First-principles data

transition-state theory on RPBE//r2SCAN+rVV10 run on noncrystalline SiO2 surface with 4.1 OH per 100 Å², etch step (*O)3SiF + FNO(g) → (*O)2SiF2 + *ONO (FNO breaking the Si-O back bond), at the silicon atom that originally has one 1.58 Å Si-F bond and 1.60, 1.61 and 1.63 Å Si-O bonds, losing the 1.60 Å bond, 1.45 nm² per cell (remark: r2SCAN+rVV10 missed its lab check on barriers; a lower path may exist; one patch of a glass that a learned potential made; one site of one small amorphous model; the reference surface relaxed to a lower form; the surface is metastable, as it has a lower form) finished: log10 of the rate of crossing the barrier in s⁻¹ (from the gas at 1 Torr, per free site, 25 °C) = -10.7, log10 of the rate of crossing the barrier in s⁻¹ (from the gas at 1 Torr, per free site, 250 °C) = -5.5, log10 of the rate of crossing the barrier in s⁻¹ (from the gas at 1 Torr, per free site, 600 °C) = -2.6
LDA run on RP Sr3Ti2O7, (001) film clamped to the lattice of SrRuO3, space group I4/mmm, the ideal Ruddlesden-Popper cell's axes a ≤ b (remark: the same calculation in PBEsol on the r2SCAN+rVV10 structure missed its lab check) finished: optical permittivity along a = 5.54, optical permittivity along b = 5.54, optical permittivity along c = 5.29
PBE0-D3(BJ)//ωB97X-D3(BJ) run on gaseous InMe2(dmae), name: (2-dimethylaminoethoxo)dimethylindium (remark: not checked against measurements; the ion is at best metastable) finished: anion vertical detachment energy (the anion is rearranged) = 1.54 eV
one-shot HSE06 on r2SCAN+rVV10 orbitals and geometries run on slab model of the orthorhombic Pca21 HfO2 (010) surface (free-standing, 8 cation layers), bulk P along [001], H2O surface density of 2 per 26 Å² on each of the two faces (remark: the same calculation in r2SCAN+rVV10 missed its lab check) finished: surface energy (mean of both faces, relative to the crystal and free H2O at 0 K) = -0.07 J/m², energy change from the bare film (per H2O taken up, negative if favorable) = -1.643 eV